r2SCAN+rVV10 predicts that KSbCl6 [Fm-3m, #225] has a density of 1.90 g/cm³, an energy above competing phases of 136 meV/atom and a cohesive energy of 2.65 eV/atom.
r²SCAN predicts that KAgF2 [I41/amd] has a density of 4.58 g/cm³ and a cohesive energy of 3.40 eV/atom.
r2SCAN+rVV10 predicts that lead platinum bromide (Pb2PtBr6) [P21/c, #14] has a density of 6.55 g/cm³, an energy above competing phases of 50 meV/atom and a cohesive energy of 3.11 eV/atom.
r2SCAN+rVV10 gives brezinaite (Cr3S4) a density of 4.07 g/cm³, an energy above competing phases of -5 meV/atom, a cohesive energy of 4.39 eV/atom and a states at Fermi level of 0.19 per eV per atom. Experimentally, it has a density of 4.158 g/cm³ (x-ray).